DFT results

Within HSE06, a Vac_{Ta}^0 center in a sheet of Se6TaZr2 (36-atom cell) is found to have a WF of 6.04 eV.

A H_{O} center (5-fold site) in Ba2LaNbO6 [C2/m] (1 in 24) was studied in r2SCAN, where its lattice parameter a equals 10.53 Å, its unit-cell parameter b equals 6.097 Å, its c-axis length equals 6.167 Å, its mean nearest-neighbor distance d_NN of the dopant site equals 2.104 Å and its volumetric strain based on volume per atom equals 0.248 %.

Li4CuCl5 [R3m] was studied in BEEF-vdW, where its calculated largest energy gap near the Fermi level equals 2.033 eV and its calculated E_LUMO − E_HOMO equals 2.033 eV.

YZrN2 [R-3m] was studied in HISS, where its D(E) averaged from about 0.4 eV below to about 0.4 eV above E_F equals 0.175 states/eV per atom.

A Vac_{Sr}^0 center in Au6Ge3Sr2 [P31m] (33-atom cell, from the pure elements) was studied in PBEsol (remark: doubtful), where its defect formation enthalpy ΔH_f equals 3.43 eV.

Within BEEF-vdW, a Vac_{Al}^0 center (site 1 of 3) in Al5Ti2 [P-1] (28-atom cell) is found to have a D(E) averaged from about 0.4 eV below to about 0.4 eV above E_F of 0.676 states/eV per atom.

Within WC, In3Te [P4/mmm] is found to have a calculated bandgap energy of 0.00 eV.

Within MACE-MPA-0 (machine-learned potential), Ni4Cu2Ag [Amm2] is found to have an atomic volume of 12.2 A^3/atom.

Within r2SCAN, Nb2S [C2/m] is found to have a D(E) averaged from about 0.4 eV below to about 0.4 eV above E_F of 0.548 states/eV per atom.

Within LDA, IrMnRhTa [I-4m2] is found to have a D(E) averaged from about 0.4 eV below to about 0.4 eV above E_F of 0.871 states/eV per atom and a maximum site-projected spin moment of 2.576 μ_B.

A neutral O interstitial in Sn3Si5 [Pm] (32-atom cell, Sn-rich) was studied in HSE06 (remark: doubtful: it includes the strain energy of another functional's geometry), where its defect formation enthalpy ΔH_f equals -2.84 eV.

An In_{Rh} center in FPRhSr [P4/nmm] (1 in 8) was studied in LDA, where its D(E) averaged from about 0.4 eV below to about 0.4 eV above E_F equals 0.374 states/eV per atom.